Relaxed structures from a DFT study of Pt on C's site in C (Fd-3m)

They can include metastable forms and reference structures, such as a clean host or a free molecule. Learned potentials proposed many of the starting structures, and made any amorphous part.

A periodic cell (C215Pt, charge +2), relaxed in HSE06:
216
Lattice="0 0 10.6793 0 -10.6793 0 10.6793 0 0" pbc="T T T"
C 4.183 -6.853 0.267
C 2.047 -4.716 0.267
C 0.44 -10.238 0.444
C 4.008 -10.241 0.442
C 7.572 -10.242 0.443
C 2.227 -8.474 0.447
C 5.822 -8.492 0.433
C 9.341 -8.459 0.444
C 0.426 -6.673 0.447
C 7.571 -6.678 0.442
C 5.804 -4.896 0.447
C 9.338 -4.891 0.442
C 0.408 -3.078 0.433
C 4.003 -3.095 0.447
C 7.568 -3.11 0.444
C 2.222 -1.328 0.442
C 5.789 -1.331 0.444
C 9.337 -1.328 0.443
C 3.115 -9.356 1.335
C 6.691 -9.36 1.335
C 10.218 -9.36 1.335
C 1.29 -7.61 1.344
C 4.94 -7.61 1.326
C 8.454 -7.568 1.335
Pt 3.115 -5.785 1.335
C 6.687 -5.785 1.335
C 10.222 -5.785 1.335
C 1.29 -3.96 1.326
C 4.94 -3.96 1.344
C 8.455 -4.001 1.335
C 3.115 -2.213 1.335
C 6.691 -2.209 1.335
C 10.218 -2.209 1.335
C 1.331 -0.445 1.335
C 4.898 -0.445 1.335
C 8.454 -0.445 1.335
C 2.222 -10.241 2.228
C 5.789 -10.238 2.225
C 9.337 -10.242 2.227
C 0.408 -8.492 2.237
C 4.003 -8.474 2.223
C 7.568 -8.459 2.225
C 5.804 -6.673 2.223
C 9.338 -6.678 2.228
C 0.426 -4.896 2.223
C 7.571 -4.891 2.228
C 2.227 -3.096 2.223
C 5.822 -3.078 2.237
C 9.341 -3.11 2.225
C 0.44 -1.331 2.225
C 4.008 -1.328 2.228
C 7.572 -1.328 2.227
C 2.047 -6.853 2.403
C 4.183 -4.716 2.403
C 1.326 -9.362 3.124
C 4.898 -9.35 3.118
C 8.452 -9.349 3.118
C 6.68 -7.567 3.118
C 10.217 -7.574 3.124
C 8.455 -5.785 3.119
C 6.692 -3.995 3.124
C 10.229 -4.002 3.118
C 1.332 -2.219 3.118
C 4.904 -2.207 3.124
C 8.457 -2.221 3.118
C 3.115 -0.445 3.119
C 6.679 -0.443 3.118
C 10.23 -0.447 3.118
C 3.106 -7.61 3.16
C 1.29 -5.794 3.16
C 4.94 -5.775 3.16
C 3.124 -3.96 3.16
C 0.438 -10.243 4.011
C 4.005 -10.238 4.009
C 7.565 -10.234 4.007
C 2.213 -8.492 4.042
C 5.785 -8.455 4.005
C 9.336 -8.461 4.011
C 0.408 -6.687 4.042
C 4.003 -6.673 4.024
C 7.568 -6.675 4.009
C 2.227 -4.896 4.024
C 5.822 -4.883 4.042
C 9.341 -4.894 4.009
C 0.445 -3.114 4.005
C 4.017 -3.078 4.042
C 7.573 -3.108 4.011
C 2.224 -1.331 4.009
C 5.791 -1.326 4.011
C 9.344 -1.335 4.007
C 3.115 -9.36 4.911
C 6.675 -9.345 4.896
C 10.23 -9.348 4.899
C 1.326 -7.574 4.912
C 4.898 -7.567 4.9
C 8.452 -7.568 4.899
C 3.115 -5.785 4.907
C 6.691 -5.784 4.911
C 10.218 -5.785 4.911
C 1.332 -4.002 4.9
C 4.904 -3.995 4.912
C 8.457 -4.002 4.899
C 3.115 -2.209 4.911
C 6.678 -2.221 4.899
C 10.234 -2.224 4.895
C 1.332 -0.447 4.899
C 4.898 -0.443 4.899
C 8.454 -0.445 4.896
C 2.223 -10.242 5.792
C 5.787 -10.234 5.785
C 9.343 -10.236 5.786
C 0.438 -8.461 5.793
C 4.005 -8.459 5.788
C 7.565 -8.457 5.785
C 2.222 -6.678 5.791
C 5.789 -6.675 5.788
C 9.337 -6.677 5.792
C 0.44 -4.894 5.788
C 4.008 -4.891 5.791
C 7.572 -4.893 5.792
C 2.224 -3.11 5.788
C 5.791 -3.108 5.793
C 9.344 -3.113 5.785
C 0.443 -1.335 5.785
C 4.007 -1.328 5.792
C 7.566 -1.333 5.786
C 1.332 -9.349 6.677
C 4.898 -9.349 6.672
C 8.454 -9.346 6.675
C 3.115 -7.568 6.675
C 6.679 -7.568 6.672
C 10.23 -7.568 6.677
C 1.331 -5.785 6.675
C 4.898 -5.785 6.675
C 8.454 -5.785 6.675
C 3.115 -4.001 6.675
C 6.679 -4.002 6.677
C 10.23 -4.002 6.672
C 1.332 -2.221 6.672
C 4.898 -2.221 6.677
C 8.454 -2.223 6.675
C 3.115 -0.445 6.675
C 6.676 -0.445 6.675
C 10.233 -0.445 6.675
C 0.443 -10.234 7.564
C 4.007 -10.242 7.557
C 7.566 -10.236 7.563
C 2.224 -8.459 7.561
C 5.791 -8.461 7.556
C 9.344 -8.457 7.564
C 0.44 -6.675 7.561
C 4.008 -6.678 7.558
C 7.572 -6.677 7.557
C 2.222 -4.891 7.558
C 5.789 -4.894 7.561
C 9.337 -4.893 7.557
C 0.438 -3.108 7.556
C 4.005 -3.11 7.561
C 7.565 -3.113 7.565
C 2.223 -1.328 7.557
C 5.787 -1.335 7.564
C 9.343 -1.333 7.563
C 3.115 -9.36 8.438
C 1.332 -7.567 8.449
C 4.904 -7.574 8.437
C 3.115 -5.785 8.442
C 6.691 -5.785 8.438
C 10.218 -5.784 8.438
C 1.326 -3.995 8.437
C 4.898 -4.002 8.449
C 3.115 -2.209 8.438
C 6.679 -9.348 8.451
C 10.234 -9.345 8.454
C 8.457 -7.568 8.45
C 8.452 -4.002 8.45
C 6.675 -2.224 8.454
C 10.23 -2.221 8.451
C 1.332 -0.443 8.45
C 4.898 -0.447 8.45
C 8.454 -0.445 8.453
C 2.224 -10.238 9.34
C 5.791 -10.243 9.338
C 9.344 -10.234 9.342
C 0.444 -8.455 9.344
C 4.017 -8.492 9.307
C 7.573 -8.461 9.338
C 2.227 -6.673 9.325
C 5.822 -6.687 9.307
C 9.341 -6.675 9.34
C 0.408 -4.883 9.307
C 4.003 -4.896 9.325
C 7.568 -4.894 9.34
C 2.213 -3.078 9.307
C 5.785 -3.114 9.344
C 9.336 -3.108 9.338
C 0.438 -1.326 9.338
C 4.005 -1.331 9.34
C 7.565 -1.335 9.342
C 1.332 -9.35 10.231
C 4.904 -9.362 10.225
C 8.457 -9.349 10.231
C 3.124 -7.61 10.189
C 6.692 -7.574 10.225
C 10.229 -7.567 10.231
C 1.29 -5.775 10.189
C 4.94 -5.794 10.189
C 8.454 -5.785 10.231
C 3.106 -3.96 10.189
C 6.68 -4.002 10.231
C 10.217 -3.995 10.225
C 1.326 -2.207 10.225
C 4.898 -2.219 10.231
C 8.452 -2.221 10.231
C 3.115 -0.445 10.231
C 6.679 -0.447 10.231
C 10.23 -0.443 10.231

A periodic cell (C215Pt, charge +2), relaxed in HSE06:
216
Lattice="0 0 10.6793 0 -10.6793 0 10.6793 0 0" pbc="T T T"
C 4.184 -6.854 0.265
C 2.047 -4.717 0.265
C 0.441 -10.239 0.443
C 4.009 -10.242 0.44
C 7.573 -10.242 0.441
C 2.227 -8.475 0.445
C 5.823 -8.492 0.431
C 9.342 -8.46 0.443
C 0.427 -6.674 0.445
C 7.572 -6.679 0.44
C 5.805 -4.897 0.445
C 9.339 -4.892 0.44
C 0.409 -3.078 0.431
C 4.004 -3.096 0.445
C 7.569 -3.111 0.443
C 2.222 -1.329 0.44
C 5.79 -1.332 0.443
C 9.338 -1.328 0.441
C 3.116 -9.357 1.333
C 6.691 -9.361 1.333
C 10.219 -9.361 1.334
C 1.291 -7.61 1.343
C 4.941 -7.61 1.324
C 8.455 -7.569 1.333
Pt 3.116 -5.785 1.333
C 6.687 -5.785 1.333
C 10.223 -5.785 1.333
C 1.291 -3.96 1.324
C 4.941 -3.96 1.343
C 8.455 -4.002 1.333
C 3.116 -2.214 1.333
C 6.691 -2.21 1.334
C 10.219 -2.21 1.333
C 1.332 -0.446 1.333
C 4.899 -0.446 1.333
C 8.455 -0.446 1.333
C 2.222 -10.242 2.226
C 5.79 -10.239 2.224
C 9.338 -10.242 2.225
C 0.409 -8.492 2.235
C 4.004 -8.475 2.222
C 7.569 -8.46 2.224
C 5.805 -6.674 2.222
C 9.339 -6.679 2.226
C 0.426 -4.897 2.222
C 7.572 -4.892 2.226
C 2.227 -3.096 2.222
C 5.823 -3.078 2.235
C 9.342 -3.111 2.224
C 0.441 -1.332 2.224
C 4.009 -1.329 2.226
C 7.573 -1.328 2.225
C 2.047 -6.854 2.401
C 4.184 -4.717 2.401
C 1.326 -9.363 3.122
C 4.898 -9.351 3.116
C 8.453 -9.349 3.116
C 6.681 -7.568 3.116
C 10.217 -7.575 3.122
C 8.455 -5.785 3.117
C 6.693 -3.996 3.122
C 10.23 -4.003 3.116
C 1.333 -2.22 3.116
C 4.905 -2.208 3.122
C 8.458 -2.222 3.116
C 3.116 -0.446 3.117
C 6.679 -0.443 3.116
C 10.231 -0.448 3.116
C 3.106 -7.61 3.158
C 1.291 -5.795 3.158
C 4.941 -5.776 3.158
C 3.125 -3.96 3.158
C 0.439 -10.244 4.01
C 4.006 -10.239 4.008
C 7.565 -10.235 4.005
C 2.214 -8.492 4.04
C 5.786 -8.456 4.004
C 9.337 -8.462 4.01
C 0.409 -6.687 4.04
C 4.004 -6.674 4.022
C 7.569 -6.676 4.008
C 2.227 -4.897 4.022
C 5.823 -4.883 4.04
C 9.342 -4.895 4.008
C 0.445 -3.115 4.004
C 4.018 -3.078 4.04
C 7.574 -3.109 4.01
C 2.225 -1.332 4.008
C 5.792 -1.327 4.01
C 9.345 -1.336 4.005
C 3.115 -9.361 4.909
C 6.676 -9.346 4.894
C 10.231 -9.349 4.897
C 1.326 -7.575 4.911
C 4.898 -7.568 4.899
C 8.453 -7.568 4.897
C 3.116 -5.785 4.905
C 6.691 -5.785 4.909
C 10.219 -5.786 4.909
C 1.333 -4.003 4.899
C 4.905 -3.996 4.911
C 8.458 -4.002 4.897
C 3.116 -2.21 4.909
C 6.679 -2.222 4.897
C 10.234 -2.225 4.894
C 1.333 -0.448 4.897
C 4.899 -0.443 4.897
C 8.455 -0.446 4.895
C 2.224 -10.242 5.79
C 5.788 -10.235 5.783
C 9.343 -10.237 5.785
C 0.439 -8.462 5.792
C 4.006 -8.46 5.787
C 7.565 -8.457 5.783
C 2.222 -6.679 5.79
C 5.79 -6.676 5.787
C 9.338 -6.677 5.79
C 0.441 -4.895 5.787
C 4.009 -4.892 5.79
C 7.573 -4.894 5.79
C 2.225 -3.111 5.787
C 5.792 -3.109 5.792
C 9.345 -3.113 5.783
C 0.444 -1.336 5.783
C 4.007 -1.328 5.79
C 7.567 -1.334 5.785
C 1.333 -9.349 6.675
C 4.899 -9.349 6.671
C 8.455 -9.347 6.673
C 3.116 -7.569 6.673
C 6.68 -7.568 6.671
C 10.231 -7.568 6.675
C 1.332 -5.785 6.673
C 4.899 -5.785 6.673
C 8.455 -5.785 6.673
C 3.116 -4.002 6.673
C 6.68 -4.002 6.675
C 10.231 -4.002 6.671
C 1.333 -2.222 6.671
C 4.899 -2.222 6.675
C 8.455 -2.224 6.673
C 3.116 -0.446 6.673
C 6.677 -0.446 6.673
C 10.233 -0.446 6.673
C 0.444 -10.235 7.563
C 4.008 -10.242 7.556
C 7.567 -10.237 7.561
C 2.225 -8.46 7.559
C 5.792 -8.462 7.554
C 9.345 -8.457 7.563
C 0.441 -6.676 7.559
C 4.009 -6.679 7.556
C 7.573 -6.677 7.556
C 2.222 -4.892 7.556
C 5.79 -4.895 7.559
C 9.338 -4.894 7.556
C 0.439 -3.109 7.554
C 4.006 -3.111 7.559
C 7.565 -3.113 7.563
C 2.224 -1.328 7.556
C 5.788 -1.336 7.563
C 9.343 -1.334 7.561
C 3.116 -9.361 8.437
C 6.679 -9.349 8.449
C 1.333 -7.568 8.447
C 4.905 -7.575 8.435
C 8.458 -7.568 8.449
C 3.116 -5.785 8.441
C 6.691 -5.786 8.437
C 10.219 -5.785 8.437
C 1.326 -3.996 8.435
C 4.898 -4.003 8.447
C 8.453 -4.002 8.449
C 3.115 -2.21 8.437
C 10.231 -2.222 8.449
C 1.333 -0.443 8.449
C 4.899 -0.448 8.449
C 10.234 -9.346 8.452
C 6.676 -2.225 8.452
C 8.455 -0.446 8.451
C 2.225 -10.239 9.338
C 5.792 -10.244 9.336
C 9.345 -10.235 9.341
C 0.445 -8.456 9.342
C 4.018 -8.492 9.306
C 7.574 -8.462 9.336
C 2.227 -6.674 9.323
C 5.823 -6.687 9.306
C 9.342 -6.676 9.338
C 0.409 -4.883 9.306
C 4.004 -4.897 9.323
C 7.569 -4.895 9.338
C 2.214 -3.078 9.306
C 5.786 -3.115 9.342
C 9.337 -3.109 9.336
C 0.439 -1.327 9.336
C 4.006 -1.332 9.338
C 7.565 -1.336 9.341
C 1.333 -9.351 10.23
C 4.905 -9.363 10.223
C 8.458 -9.349 10.23
C 3.125 -7.61 10.188
C 6.693 -7.575 10.223
C 10.23 -7.568 10.23
C 1.291 -5.776 10.188
C 4.941 -5.795 10.188
C 8.455 -5.785 10.229
C 3.106 -3.96 10.188
C 6.681 -4.003 10.23
C 10.217 -3.996 10.223
C 1.326 -2.208 10.223
C 4.898 -2.22 10.23
C 8.453 -2.222 10.23
C 3.116 -0.446 10.229
C 6.68 -0.448 10.23
C 10.231 -0.443 10.23

A periodic cell (C215Pt, charge +1, net moment 1 μB), relaxed in HSE06:
216
Lattice="0 0 10.6793 0 -10.6793 0 10.6793 0 0" pbc="T T T"
C 1.978 -4.645 0.197
C 4.178 -6.845 0.318
C 0.442 -10.234 0.444
C 4.009 -10.239 0.443
C 7.572 -10.24 0.444
C 2.23 -8.47 0.448
C 5.824 -8.492 0.442
C 9.343 -8.456 0.444
C 0.431 -6.668 0.443
C 7.572 -6.676 0.443
C 5.803 -4.897 0.448
C 9.338 -4.889 0.44
C 0.394 -3.061 0.436
C 4 -3.098 0.443
C 7.567 -3.109 0.444
C 2.222 -1.326 0.44
C 5.789 -1.331 0.444
C 9.332 -1.32 0.443
C 3.119 -9.354 1.337
C 6.694 -9.361 1.335
C 10.223 -9.356 1.336
C 1.304 -7.604 1.35
C 4.947 -7.614 1.331
C 8.457 -7.566 1.335
C 6.687 -5.786 1.337
C 10.227 -5.782 1.333
Pt 3.051 -5.718 1.27
C 4.937 -3.971 1.35
C 8.454 -4 1.334
C 1.271 -3.938 1.314
C 3.114 -2.214 1.333
C 6.689 -2.21 1.336
C 10.209 -2.197 1.331
C 1.333 -0.442 1.334
C 4.899 -0.445 1.335
C 8.453 -0.441 1.334
C 2.225 -10.239 2.228
C 5.792 -10.239 2.227
C 9.34 -10.238 2.226
C 0.417 -8.484 2.233
C 4.01 -8.473 2.229
C 7.572 -8.459 2.227
C 5.806 -6.677 2.229
C 9.342 -6.675 2.227
C 0.431 -4.892 2.219
C 7.572 -4.892 2.228
C 2.225 -3.098 2.219
C 5.817 -3.084 2.233
C 9.34 -3.107 2.224
C 0.44 -1.328 2.224
C 4.008 -1.33 2.227
C 7.571 -1.327 2.226
C 2.1 -6.845 2.397
C 4.178 -4.767 2.396
C 1.331 -9.359 3.124
C 4.901 -9.351 3.119
C 8.456 -9.347 3.118
C 6.684 -7.568 3.119
C 10.223 -7.57 3.122
C 8.457 -5.784 3.118
C 6.692 -3.998 3.124
C 10.231 -4.001 3.115
C 1.334 -2.219 3.115
C 4.903 -2.211 3.122
C 8.457 -2.22 3.117
C 3.117 -0.445 3.118
C 6.68 -0.443 3.118
C 10.232 -0.444 3.117
C 3.112 -7.614 3.165
C 1.304 -5.798 3.156
C 4.947 -5.779 3.165
C 3.131 -3.971 3.156
C 0.442 -10.24 4.01
C 4.008 -10.239 4.01
C 7.567 -10.234 4.007
C 2.224 -8.492 4.043
C 5.789 -8.456 4.007
C 9.341 -8.458 4.01
C 0.417 -6.682 4.036
C 4.01 -6.677 4.025
C 7.572 -6.675 4.01
C 2.23 -4.897 4.021
C 5.824 -4.891 4.043
C 9.343 -4.893 4.008
C 0.446 -3.113 4.003
C 4.015 -3.084 4.036
C 7.573 -3.109 4.01
C 2.226 -1.331 4.008
C 5.791 -1.328 4.01
C 9.346 -1.333 4.005
C 3.116 -9.361 4.913
C 6.678 -9.345 4.896
C 10.234 -9.346 4.897
C 1.331 -7.573 4.91
C 4.901 -7.568 4.903
C 8.456 -7.566 4.898
C 3.119 -5.786 4.906
C 6.694 -5.784 4.913
C 10.223 -5.784 4.907
C 1.335 -4.002 4.898
C 4.906 -3.998 4.91
C 8.457 -4.001 4.897
C 3.117 -2.21 4.907
C 6.679 -2.221 4.897
C 10.235 -2.222 4.893
C 1.334 -0.445 4.897
C 4.899 -0.443 4.898
C 8.456 -0.444 4.896
C 2.226 -10.24 5.791
C 5.788 -10.234 5.785
C 9.344 -10.234 5.785
C 0.442 -8.458 5.791
C 4.008 -8.459 5.79
C 7.567 -8.455 5.785
C 2.225 -6.676 5.791
C 5.792 -6.675 5.79
C 9.34 -6.674 5.79
C 0.442 -4.892 5.786
C 4.009 -4.892 5.791
C 7.572 -4.893 5.791
C 2.225 -3.109 5.786
C 5.791 -3.109 5.791
C 9.345 -3.111 5.782
C 0.444 -1.332 5.782
C 4.007 -1.327 5.79
C 7.567 -1.332 5.785
C 1.334 -9.345 6.676
C 4.899 -9.347 6.674
C 8.456 -9.344 6.675
C 3.117 -7.566 6.676
C 6.68 -7.566 6.674
C 10.232 -7.565 6.675
C 1.333 -5.783 6.673
C 4.899 -5.784 6.676
C 8.453 -5.783 6.672
C 3.116 -4 6.673
C 6.678 -4.001 6.676
C 10.229 -3.999 6.668
C 1.332 -2.217 6.668
C 4.898 -2.22 6.675
C 8.454 -2.221 6.673
C 3.115 -0.441 6.672
C 6.677 -0.444 6.675
C 10.234 -0.442 6.673
C 0.444 -10.23 7.563
C 4.007 -10.238 7.558
C 7.567 -10.234 7.563
C 2.226 -8.456 7.562
C 5.791 -8.458 7.559
C 9.346 -8.454 7.564
C 0.44 -6.672 7.559
C 4.008 -6.675 7.561
C 7.571 -6.674 7.558
C 2.222 -4.889 7.556
C 5.789 -4.893 7.562
C 9.332 -4.891 7.551
C 0.438 -3.105 7.551
C 4.005 -3.107 7.559
C 7.563 -3.111 7.563
C 2.224 -1.32 7.551
C 5.787 -1.333 7.564
C 9.343 -1.33 7.561
C 3.117 -9.356 8.441
C 1.334 -7.564 8.45
C 4.903 -7.57 8.442
C 3.114 -5.782 8.445
C 6.689 -5.784 8.441
C 10.209 -5.78 8.428
C 1.323 -3.99 8.429
C 4.897 -4.001 8.45
C 8.45 -3.999 8.448
C 3.113 -2.197 8.428
C 10.23 -2.217 8.448
C 1.332 -0.437 8.448
C 6.679 -9.346 8.452
C 10.235 -9.341 8.453
C 8.457 -7.565 8.451
C 6.674 -2.222 8.453
C 4.898 -0.444 8.451
C 8.454 -0.442 8.452
C 2.225 -10.234 9.34
C 5.791 -10.24 9.34
C 9.345 -10.23 9.342
C 0.446 -8.452 9.344
C 4.015 -8.484 9.315
C 7.573 -8.458 9.34
C 2.225 -6.668 9.329
C 5.817 -6.682 9.315
C 9.34 -6.672 9.338
C 0.394 -4.884 9.292
C 4 -4.892 9.329
C 7.567 -4.892 9.34
C 2.217 -3.061 9.292
C 5.784 -3.113 9.344
C 9.333 -3.105 9.336
C 0.438 -1.32 9.336
C 4.005 -1.328 9.338
C 7.563 -1.332 9.342
C 4.906 -9.359 10.229
C 1.335 -9.346 10.233
C 8.457 -9.345 10.232
C 3.131 -7.604 10.202
C 6.692 -7.573 10.229
C 10.231 -7.564 10.232
C 1.271 -5.762 10.169
C 4.937 -5.798 10.202
C 8.454 -5.783 10.231
C 6.679 -4.002 10.233
C 10.21 -3.99 10.221
C 3.095 -3.938 10.169
C 1.323 -2.198 10.221
C 4.897 -2.219 10.232
C 8.45 -2.217 10.23
C 3.116 -0.442 10.231
C 6.678 -0.445 10.232
C 10.229 -0.437 10.23

A periodic cell (C215Pt, net moment 2 μB), relaxed in HSE06:
216
Lattice="0 0 10.6793 0 -10.6793 0 10.6793 0 0" pbc="T T T"
C 2.037 -4.707 0.214
C 4.142 -6.811 0.307
C 0.439 -10.241 0.443
C 4.007 -10.238 0.442
C 7.57 -10.239 0.443
C 2.221 -8.47 0.447
C 5.813 -8.482 0.442
C 9.339 -8.461 0.443
C 0.432 -6.677 0.442
C 7.569 -6.676 0.442
C 5.801 -4.891 0.447
C 9.34 -4.893 0.439
C 0.409 -3.079 0.434
C 4.007 -3.101 0.442
C 7.571 -3.109 0.443
C 2.224 -1.331 0.439
C 5.791 -1.329 0.443
C 9.336 -1.327 0.442
C 3.114 -9.354 1.335
C 6.688 -9.358 1.333
C 10.211 -9.369 1.336
C 4.929 -7.598 1.325
C 8.454 -7.568 1.334
C 6.684 -5.784 1.335
C 10.228 -5.788 1.33
C 1.291 -3.961 1.304
C 8.457 -4.003 1.332
C 3.119 -2.218 1.33
C 6.7 -2.201 1.336
C 10.218 -2.208 1.329
C 1.333 -0.447 1.332
C 4.899 -0.444 1.334
C 8.454 -0.444 1.334
C 1.281 -7.626 1.354
Pt 3.071 -5.741 1.378
C 4.957 -3.95 1.354
C 2.222 -10.243 2.227
C 5.79 -10.238 2.225
C 9.335 -10.246 2.224
C 0.4 -8.504 2.225
C 4.002 -8.47 2.228
C 7.568 -8.459 2.225
C 5.801 -6.671 2.228
C 9.34 -6.68 2.225
C 0.436 -4.902 2.217
C 7.573 -4.892 2.227
C 2.232 -3.106 2.217
C 5.834 -3.069 2.225
C 9.344 -3.112 2.222
C 0.442 -1.334 2.222
C 4.01 -1.331 2.225
C 7.576 -1.325 2.224
C 2.037 -6.905 2.412
C 4.235 -4.707 2.412
C 1.326 -9.367 3.123
C 4.897 -9.35 3.116
C 8.452 -9.35 3.116
C 6.68 -7.566 3.116
C 10.217 -7.578 3.121
C 8.457 -5.786 3.116
C 6.697 -3.995 3.123
C 10.235 -4.007 3.112
C 1.337 -2.225 3.112
C 4.909 -2.208 3.121
C 8.46 -2.222 3.115
C 10.232 -0.451 3.115
C 3.117 -0.447 3.116
C 6.68 -0.443 3.116
C 3.095 -7.626 3.168
C 1.291 -5.814 3.158
C 4.957 -5.765 3.168
C 3.145 -3.961 3.158
C 0.44 -10.246 4.009
C 4.006 -10.241 4.01
C 7.565 -10.235 4.006
C 2.223 -8.504 4.049
C 5.786 -8.455 4.005
C 9.337 -8.462 4.009
C 0.409 -6.685 4.04
C 4.007 -6.677 4.017
C 7.571 -6.676 4.01
C 2.232 -4.902 4.013
C 5.834 -4.893 4.049
C 9.344 -4.897 4.007
C 0.449 -3.119 4
C 4.015 -3.079 4.04
C 7.576 -3.11 4.009
C 2.227 -1.334 4.007
C 5.792 -1.327 4.009
C 9.347 -1.337 4.004
C 3.113 -9.369 4.917
C 10.232 -9.35 4.896
C 6.675 -9.345 4.895
C 1.328 -7.578 4.911
C 4.897 -7.567 4.899
C 8.453 -7.569 4.898
C 3.119 -5.788 4.9
C 6.7 -5.783 4.917
C 10.218 -5.79 4.91
C 1.337 -4.007 4.893
C 4.909 -3.998 4.911
C 8.46 -4.003 4.897
C 3.12 -2.208 4.911
C 6.68 -2.222 4.896
C 10.237 -2.227 4.892
C 1.334 -0.451 4.897
C 4.899 -0.443 4.898
C 8.456 -0.446 4.895
C 2.225 -10.246 5.794
C 5.787 -10.234 5.785
C 9.344 -10.237 5.785
C 0.44 -8.462 5.791
C 4.006 -8.461 5.789
C 7.564 -8.457 5.785
C 2.224 -6.68 5.788
C 5.791 -6.676 5.789
C 9.336 -6.677 5.792
C 0.442 -4.897 5.784
C 4.01 -4.893 5.788
C 7.576 -4.895 5.794
C 2.227 -3.112 5.784
C 5.792 -3.11 5.791
C 9.347 -3.114 5.781
C 0.445 -1.337 5.781
C 4.007 -1.327 5.792
C 7.567 -1.334 5.785
C 1.333 -9.35 6.676
C 4.898 -9.347 6.674
C 8.454 -9.346 6.674
C 3.115 -7.568 6.674
C 6.677 -7.567 6.674
C 10.23 -7.569 6.675
C 1.333 -5.786 6.671
C 4.899 -5.785 6.674
C 8.454 -5.785 6.674
C 3.117 -4.003 6.671
C 6.68 -4.002 6.676
C 10.232 -4.003 6.668
C 1.334 -2.222 6.668
C 4.899 -2.221 6.675
C 8.456 -2.224 6.672
C 3.115 -0.444 6.674
C 6.677 -0.445 6.674
C 10.234 -0.446 6.672
C 0.443 -10.235 7.563
C 4.006 -10.239 7.559
C 7.565 -10.235 7.563
C 2.224 -8.459 7.56
C 5.789 -8.458 7.56
C 9.343 -8.457 7.564
C 0.439 -6.676 7.557
C 4.007 -6.676 7.56
C 7.57 -6.675 7.559
C 2.222 -4.892 7.555
C 5.79 -4.893 7.56
C 9.335 -4.895 7.552
C 0.44 -3.11 7.552
C 4.006 -3.109 7.557
C 7.565 -3.113 7.563
C 2.225 -1.325 7.552
C 5.787 -1.334 7.564
C 9.344 -1.334 7.561
C 3.115 -9.357 8.44
C 1.333 -7.566 8.448
C 4.9 -7.57 8.442
C 3.114 -5.784 8.444
C 6.688 -5.785 8.441
C 10.211 -5.783 8.429
C 1.326 -3.995 8.431
C 4.897 -4.002 8.448
C 8.452 -4.002 8.448
C 3.113 -2.201 8.429
C 10.232 -2.222 8.448
C 1.333 -0.443 8.448
C 6.676 -9.346 8.452
C 10.233 -9.345 8.453
C 8.454 -7.567 8.451
C 6.675 -2.224 8.453
C 4.898 -0.444 8.451
C 8.454 -0.445 8.452
C 2.224 -10.238 9.339
C 5.789 -10.238 9.34
C 9.343 -10.234 9.341
C 0.444 -8.455 9.343
C 4.007 -8.482 9.316
C 7.569 -8.458 9.34
C 2.221 -6.671 9.328
C 5.813 -6.677 9.316
C 9.339 -6.676 9.337
C 0.4 -4.893 9.294
C 4.002 -4.891 9.328
C 7.568 -4.893 9.339
C 2.223 -3.069 9.294
C 5.786 -3.114 9.343
C 9.337 -3.11 9.336
C 0.44 -1.327 9.336
C 4.006 -1.329 9.337
C 7.564 -1.334 9.341
C 1.333 -9.35 10.232
C 4.9 -9.356 10.228
C 8.454 -9.347 10.231
C 3.124 -7.598 10.2
C 6.686 -7.57 10.228
C 10.229 -7.567 10.231
C 1.281 -5.765 10.172
C 4.929 -5.794 10.2
C 8.454 -5.785 10.23
C 3.095 -3.951 10.172
C 6.68 -4.002 10.232
C 10.217 -3.998 10.22
C 1.328 -2.208 10.22
C 4.897 -2.219 10.231
C 8.453 -2.221 10.229
C 3.115 -0.444 10.23
C 6.677 -0.444 10.231
C 10.23 -0.443 10.229
